{"compound": "methyl-functionalized amorphous SiO2 (model of SiOCH) with 2.8 Si-CH3/nm² and 1.4 OH/nm²", "system": "reaction O-H* + Hf(NMe2)4 → O-Hf(NMe2)3* + HNMe2 (Hf(NMe2)4 = tetrakis(dimethylamido)hafnium) at a full inhibitor layer of butylphosphonic acid (bound by BuPO3H2 + OH* → PC4H10O3* + H2O; 0.7 per nm²), A = 1.45 nm² per cell", "method": "ωB97M-V//r2SCAN+rVV10", "remark": "not checked against measurements; one patch of a glass that a learned potential made; the slab may have a lower form; the top may be a constrained point on the way into the layer", "transition-state energy (relative to the separated reactants) [eV]": -0.37}
{"compound": "neutral F atom interacting with a neutral Lu atom in vacuum", "system": "lowest-energy state found, classical scattering from the repulsive branch, as a function of c.m. collision energy", "method": "scalar-relativistic ωB97M-V", "remark": "not checked against measurements", "momentum-transfer cross section (at 100 eV) [Å²]": 2.88, "momentum-transfer cross section (at 300 eV) [Å²]": 1.78, "momentum-transfer cross section (at 1000 eV) [Å²]": 0.950, "momentum-transfer cross section (at 3000 eV) [Å²]": 0.468}
{"compound": "MoCl5 adsorbate on the clean (110) surface of tungsten", "system": "molecular adsorption, coverage 0.88 nm⁻²", "method": "r2SCAN+rVV10", "remark": "this method missed its lab check; at best metastable, as a reacted form is lower in r2SCAN+rVV10", "adsorption energy (negative if bound) [eV]": -6.56}
{"compound": "HfF4 on Si(100)-(2×1) with each dimer atom capped by a single Cl", "system": "molecular adsorption, coverage 0.85 nm⁻²", "method": "r2SCAN+rVV10", "remark": "not checked against measurements; at best metastable, as a reacted form is lower in r2SCAN+rVV10", "adsorption energy (negative if bound) [eV]": -0.61}
{"compound": "adsorbed SiCl on Si-terminated PtSi(011), with lattice axes ordered b < a < c", "system": "in-plane cell area 1.58 nm²", "method": "rev-vdW-DF2", "remark": "the surface itself rearranges", "work function (7.6 per nm²) [eV]": 5.53, "mean Bader charge per adsorbate (7.6 per nm²) [e]": 0.24}
{"compound": "Ga2O3(s)", "space_group": "C2/m", "system": "etch reaction 1/2 Ga2O3(s) + 3 HCOOH(g) → Ga(HCOO)3(g) + 1.5 H2O(g)", "method": "rev-vdW-DF2//r2SCAN+rVV10", "remark": "only r2SCAN+rVV10 has a lab check's verdict", "overall reaction energy per atom removed [eV]": 0.39}
{"compound": "amorphous HfO2 with 6.7 OH per nm²", "system": "C atom (bonded to H and 2 C; one of 5 alike) of intact adsorbed benzaldehyde, coverage 0.84 per nm²", "method": "r2SCAN on r2SCAN+rVV10 geometries", "remark": "one small patch, and a learned potential made the glass", "Bader charge of C (ground state) [e]": -0.13, "range of the initial-state C 1s shifts over the like atoms (highest less lowest) [eV]": 0.23}
{"compound": "an isolated pair of neutral Cl and K atoms", "system": "lowest electronic state found, relative to the separate atoms", "method": "scalar-relativistic r2SCAN", "remark": "not checked against measurements", "interaction energy (1.6 Å apart) [eV]": 8.485, "interaction energy (1.8 Å apart) [eV]": 1.959, "interaction energy (2 Å apart) [eV]": -1.606, "interaction energy (2.2 Å apart) [eV]": -3.394}
{"compound": "Al0.75Sc0.25N (wurtzite), Zn content 4.17% and Hf content 4.17% of cation sites", "system": "0 GPa, Al32Sc12Hf2Zn2N48 quasirandom supercell, single configuration", "method": "DFT-r2SCAN", "remark": "the same calculation in r2SCAN+rVV10 missed its lab check", "optical permittivity perpendicular to c": 4.97, "optical permittivity along c": 5.21}
{"compound": "wurtzite CdS", "system": "carbon dopant on a cadmium site", "method": "r2SCAN+rVV10", "unpaired electrons (charge +2)": 0.0, "unpaired electrons (charge +1)": 1, "unpaired electrons (charge 0)": 0.0, "local moment on the C atom (charge +1, in its PAW sphere) [μB]": 0.38}
{"compound": "InSb", "space_group": "F-43m", "system": "slip by 1/6[11-2] on (111), in the glide set, under 3% compressive strain along the plane's normal, counting the work against that constant stress", "method": "DFT-r2SCAN", "slip vector length [Å]": 2.676}
{"compound": "amorphous In-Ga-Zn oxide (In:Ga:Zn = 5:1:6)", "system": "Zn atom (bonded to 4 O at 1.92 to 2.01 Å), defect-free, quenched sample 3", "method": "LAK on r2SCAN geometries", "remark": "such values missed their lab check; a learned potential made the glass", "quadrupole coupling C_Q of ⁶⁷Zn [MHz]": 17.1}